1. amorphous W2C with one W atom replaced by Sb, sample mean, one value per site: RPBE on r2SCAN geometries (remark: not checked against measurements; a learned potential made the glass) substitution energy relative to bulk Sb and bulk W 2.30 eV
2. single Mo_Al defect 2.9 Å beneath the Al-terminated NiAl(100) surface: BEEF-vdW on rescaled rev-vdW-DF2 geometries (remark: the same calculation in rev-vdW-DF2 missed its lab check on pure metals; the clean slab may be magnetic) substitutional energy of Mo at the Al site (μ_Mo and μ_Al from the pure solids) 2.18 eV
3. Mg substituting for one Ni atom at a depth of 5.0 Å in Ni/Si-terminated NiSi(010), axes chosen so that b < a < c: RPBE on rescaled rev-vdW-DF2 geometries (remark: the same calculation in rev-vdW-DF2 missed its lab check on pure metals) formation energy of substitutional Mg on the Ni site, referenced to solid Mg and ferromagnetic solid Ni 2.46 eV
4. one Zr atom filling a monovacancy 4.4 Å beneath the Ru(10-11) surface: rev-vdW-DF2 (remark: this method missed its lab check on pure metals) substitutional energy of Zr at the Ru site (μ_Zr and μ_Ru from the pure solids) -0.43 eV